{"compound": "hexagonal Ru7Ta", "space_group": "P-6m2, #187", "system": "B interstitial defect (B(i))", "method": "r2SCAN meta-GGA", "B binding energy (one added atom) [eV]": 0.19, "lattice volume expansion due to a single boron interstitial [Å3]": 8.1, "change in total magnetization of the cell upon insertion of one B atom [μB]": 0.00}
{"compound": "hexagonal GaTa4C3", "space_group": "P6_3/mmc, #194", "system": "B interstitial defect (B(i))", "method": "r2SCAN meta-GGA", "B binding energy (one added atom) [eV]": -1.90, "lattice volume expansion due to a single boron interstitial [Å3]": 7.6, "change in total magnetization of the cell upon insertion of one B atom [μB]": 0.00}
{"compound": "tetragonal W7Ta", "space_group": "P4/mmm, #123", "system": "B interstitial defect (B(i))", "method": "r2SCAN meta-GGA", "B binding energy (one added atom) [eV]": -1.64, "lattice volume expansion due to a single boron interstitial [Å3]": 10.8, "change in total magnetization of the cell upon insertion of one B atom [μB]": 0.00}
{"compound": "orthorhombic Zr5HfN3", "space_group": "Cmmm, #65", "system": "B interstitial defect (B(i))", "method": "r2SCAN meta-GGA", "B binding energy (one added atom) [eV]": 0.33, "lattice volume expansion due to a single boron interstitial [Å3]": 3.3, "change in total magnetization of the cell upon insertion of one B atom [μB]": 0.00}